Calculated properties

We ran HSE06 on InAl4Sb5 [Imm2] (biaxially strained by -1.5% in the (001) plane) and found that its calculated smallest direct gap is 1.740 eV. We ran rev-vdW-DF2 on Tl4AgBr3I2 [C2/m] (on the lattice of Tl4InBr3I2) and found that its calculated smallest direct gap is 2.221 eV. We ran evGW0@PBEsol on CsRbLi2Se2 [P4mm] (on the lattice of CsRbLi2S2) and found that its calculated smallest direct gap is 4.183 eV. When rock-salt CdS [Fm-3m] (+1% biaxial strain in the (001) plane) is calculated with SCAN+rVV10, the calculated smallest direct gap is 2.206 eV. In the lab, unstrained CdS (wurtzite, P63mc) shows a band gap of 2.5 eV.